Calculated properties

palladium (Fm-3m), F interstitial migration
functional: r²SCAN + harmonic transition-state theory
remark: not checked against measurements; run without spin, though r2SCAN would give the crystal moments; most of the impurity would be trapped at vacancies, so a measured diffusivity would be lower
log10 diffusivity (m²/s, T = 100 °C): -9.5
log10 diffusivity (m²/s, T = 400 °C): -8.0
log10 diffusivity (m²/s, T = 800 °C): -7.3
diffusion activation energy Q (from the slope of the Arrhenius plot at 400 °C): 0.25 eV
log₁₀ of the diffusivity prefactor in m²/s at 400 °C: -6.1

ditantalum nitride (P-31m), B interstitial migration, B on the N site with that N atom displaced, slowest direction, along [001]
functional: PBEsol + harmonic transition-state theory on rescaled r²SCAN geometries and vibrations
remark: not checked against measurements; the lowest interstitial has a host atom off its site, which may take a high barrier to reach; in the undisturbed crystal it would dissolve less, bind to vacancies more strongly and perhaps move faster; reaching this path from the most stable site may cost more
log10 diffusivity (m²/s, T = 100 °C): -52.8
log10 diffusivity (m²/s, T = 400 °C): -31.9
log10 diffusivity (m²/s, T = 800 °C): -22.3
diffusion activation energy Q (from the slope of the Arrhenius plot at 400 °C): 3.47 eV
log₁₀ of the diffusivity prefactor in m²/s at 400 °C: -5.9

zirconium mononitride (Fm-3m), Br interstitial migration, stable configuration: substitutional Br on the N sublattice plus the ejected N atom
functional: RPBE + harmonic transition-state theory on rescaled r²SCAN geometries and vibrations
remark: not checked against measurements; the small cell strains the interstitial, raising its energy; the small cell strains the saddle, raising its energy; most of the impurity would be trapped at vacancies, so a measured diffusivity would be lower
log10 diffusivity (m²/s, T = 100 °C): -40.6
log10 diffusivity (m²/s, T = 400 °C): -25.7
log10 diffusivity (m²/s, T = 800 °C): -18.8
diffusion activation energy Q (from the slope of the Arrhenius plot at 400 °C): 2.47 eV
log₁₀ of the diffusivity prefactor in m²/s at 400 °C: -7.2

tungsten disilicide (I4/mmm), P interstitial migration, phosphorus substitutes for and ejects a lattice silicon atom during migration, along [001], where diffusion is fastest
functional: RPBE + harmonic transition-state theory on rescaled r²SCAN geometries and vibrations
remark: not checked against measurements; most of the impurity would be trapped at vacancies, so a measured diffusivity would be lower; reaching this path from the most stable site may cost more
log10 diffusivity (m²/s, T = 100 °C): -19.1
log10 diffusivity (m²/s, T = 400 °C): -13.3
log10 diffusivity (m²/s, T = 800 °C): -10.5
diffusion activation energy Q (from the slope of the Arrhenius plot at 400 °C): 0.97 eV
log₁₀ of the diffusivity prefactor in m²/s at 400 °C: -6.0